DFT results

formula; theory; remark; Cu–V pair migration energy (Ir sites) [eV]
diffusion of Cu through the fcc Ir lattice; r2SCAN; this method missed its lab check; 2.36